Computed values

crystal	symmetry	case	method	remark	principal ²⁵Mg hyperfine value (smallest in size) [MHz]	principal ²⁵Mg hyperfine value (middle in size) [MHz]	principal ²⁵Mg hyperfine value (largest in size) [MHz]
α-aluminum oxide	R-3c	magnesium incorporated on the aluminum sublattice neighboring a hydrogen interstitial defect, charge -1, spin 1/2, about C3 symmetry, nucleus: Mg with 1 H at 1.90 Å and 6 O at 1.99 to 2.07 Å, part of the defect, 1.9 Å from the atom with the most spin	HSE06	this charge is never the stable one; the isotropic part lacks core polarization	-0.09	2.98	2.98
rock-salt magnesia	-	magnesium divacancy, charge -2, spin 1, about D2h symmetry, nucleus: Mg with 6 O at 2.01 to 2.16 Å, 2.04 Å from the atom with the most spin, mean of 4 alike	HSE06	the isotropic part lacks core polarization	0.81	1.93	1.94